{"compound": "reaction Ti(C6H6)2(g) + 3/2 [Al(N(CH3)2)3]2(g) → Al3Ti(s) + 2 C6H6(g) + 9 CH3NCH2(g) + 9/2 H2(g)", "method": "ωB97M-V with measured sublimation enthalpies and rev-vdW-DF2's formation energy of the solid", "remark": "this method missed its lab check", "reaction enthalpy at 298 K [eV]": 13.55}
{"compound": "reaction 3 Ir(EtCp)(cod)(g) + 5 SiH2I2(g) → Ir3Si5(s) + 3 cyclo[C(CHCH3)CHCHCHCH](g) + 3 CHCCCH(g) + 6 C2H2(g) + 31/2 H2(g) + 10 I(g)", "system": "cod: 1,5-cyclooctadiene", "method": "CCSD(T) with measured sublimation enthalpies and rev-vdW-DF2's formation energy of the solid", "reaction enthalpy at 298 K [eV]": 41.66}
{"compound": "reaction 3 Mo(CO)6(g) + 2 SiHCl3(g) → Mo3Si(s) + SiCl4(g) + 18 CO(g) + 2 HCl(g)", "method": "CCSD(T) with measured sublimation enthalpies and rev-vdW-DF2's formation energy of the solid", "reaction enthalpy at 298 K [eV]": 7.84}
{"compound": "reaction Rh(EtCp)(CO)2(g) + 5/4 O2(g) → Rh(s) + cyclo[C(CHCH3)CHCHCHCH](g) + 2 CO2(g) + 1/2 H2O(g)", "method": "ωB97M(2) with measured sublimation enthalpies", "remark": "the same calculation in ωB97M-V missed its lab check", "reaction enthalpy at 298 K [eV]": -4.84}
{"compound": "reaction Mo((CH3)3CN)2(N(CH3)2)2(g) + 6 HCHO(g) → Mo(s) + 4 C2H2(g) + 4 HCN(g) + 6 CO(g) + 15 H2(g)", "method": "ωB97M-V with measured sublimation enthalpies", "remark": "this method missed its lab check", "reaction enthalpy at 298 K [eV]": 16.28}
{"compound": "reaction Ru(dmbd)(CO)3(g) + 15/2 O2(g) → Ru(s) + 9 CO2(g) + 5 H2(g)", "system": "dmbd: 2,3-dimethylbutadiene", "method": "CCSD(T) with measured sublimation enthalpies", "reaction enthalpy at 298 K [eV]": -31.90}
{"compound": "reaction 1/2 [IrCl3]2(g) + 3/2 SiH4(g) → Ir(s) + 3/2 SiCl2(g) + 3 H2(g)", "method": "ωB97M-V with measured sublimation enthalpies", "remark": "this method missed its lab check", "reaction enthalpy at 298 K [eV]": -2.71}
{"compound": "the reaction Ta((CH3)3CN)(N(CH3)2)3(g) + 6 Al(C2H5)3(g) → Al3Ta(s) + 3 Al(N(CH3)2)(C2H5)2(g) + (CH3)3CNH2(g) + 12 C2H4(g) + 5 H2(g)", "method": "ωB97M(2) with measured sublimation enthalpies and rev-vdW-DF2's formation energy of the solid", "remark": "the same calculation in ωB97M-V missed its lab check", "reaction enthalpy at 298 K [eV]": 8.45}